DFT results

| crystal | symmetry | case | theory | n-type Seebeck coefficient S (10¹⁹ cm⁻³, 600 K, DOS-proportional scattering) [μV/K] | p-type Seebeck coefficient S (10¹⁹ cm⁻³, 600 K, DOS-proportional scattering) [μV/K] |
|---|---|---|---|---|---|
| RhBiTe | P213 | temperature: 600, bands: hse06, doping: 19 | Boltzmann transport with scattering in proportion to the density of states (r2SCAN's bands fitted to HSE06's, without spin-orbit coupling) | -94 | 311 |